Calculated properties

According to r²SCAN, the yttrium zirconium phosphide Y2ZrP3 (I4/mmm) has a Vzz(Y) of 1.98 ×10²¹ V/m², an asymmetry parameter of the electric field gradient at Y of 0.00, a Vzz(Zr) of -5.97 ×10²¹ V/m², an asymmetry parameter of the electric field gradient at Zr of 0.00, an absolute value of the nuclear quadrupole coupling constant of zirconium of 25.4 MHz and a Zr NQR frequency ν_NQR (highest line) of 7.62 MHz.